{"compound": "FeGa2P3O12(101) slab", "space_group": "C2", "method": "r²SCAN+U", "surface energy γ [J/m^2]": 1.19}
{"compound": "IrCrO4", "space_group": "I4_1md", "method": "r²SCAN", "K0 [GPa]": 253}
{"compound": "pyrochlore Mn2Tl2O7(111) slab", "method": "learned potential, on a structure that it relaxed and DFT didn't", "MLIP adsorption energy of Cl (MLIP-relaxed structure, no DFT relaxation) [eV]": 0.04}
{"compound": "Rh4La3P4(001) slab", "space_group": "Immm", "method": "the study of adsorption in the RPA (on RPBE's orbitals and structures)", "RPA energy of atop CO relative to its most stable non-atop site [eV]": -0.57}
{"compound": "kagome-staircase V2Ni3O8", "method": "HSE", "remark": "the magnetic order is undecided", "magnetic moment [μB per atom]": 0.15}
{"compound": "Sr8As5I", "space_group": "I-4", "method": "HSE", "calculated smallest valence-to-conduction band separation at the same k-point [eV]": 2.13}
{"compound": "ordered Ga0.25Al0.75P", "space_group": "P-43m", "system": "copper atom occupying an aluminum lattice site", "method": "the study of a defect (r²SCAN, against HSE06's band edges, with one trapped carrier's self-interaction removed)", "formation energy of the defect with the Fermi level at mid-gap, under growth conditions that favour it [eV]": 1.48}
{"compound": "Ti2Te", "space_group": "Pnma", "system": "nonmagnetic calculation", "method": "r²SCAN", "atomic volume [Å³/atom]": 19.1}
{"compound": "tetragonal SnSrO3", "space_group": "I4/mcm", "experiment": "SnSrO3 (Pnma): band gap = 3.93 eV", "method": "r²SCAN", "calculated band gap [eV]": 2.55}
{"compound": "Sr2CN2F2", "space_group": "P-3m1", "method": "HSE", "calculated smallest valence-to-conduction band separation at the same k-point [eV]": 5.05, "calculated band gap with SOC [eV]": 5.04}
{"compound": "Ag2SiTeS2", "space_group": "Imm2", "method": "G0W0 with spin-orbit coupling", "calculated band gap [eV]": 1.82}
{"compound": "HgAuK", "space_group": "Pnma", "method": "r²SCAN", "calculated band gap [eV]": 0.00}